Computed values

Compound, Symmetry, System, Theory, Remark, Result
Mo, Im-3m, "interstitial Br, most stable site, Br taken from HBr with release of H2", r2SCAN+rVV10 on rescaled r2SCAN geometries, "not checked against measurements; the small cell strains the interstitial, raising its energy", solution energy without ZPE correction 9.08 eV; ZPE-corrected solution energy (ZPE from r2SCAN) 9.11 eV
bare wurtzite ZnO(10-10), -, "ordered monolayer of the thiol C8H18S (R-SH → RS* + H*, R = octyl, H* on a surface anion), 1-molecule cell, 2.98 molecules/nm²", optB88-vdW on rev-vdW-DF2 geometries, this kind of calculation missed its lab check; such changes were mostly too negative, "change in work function after coating, taken as the vacuum-level step with band bending neglected -1.21 eV"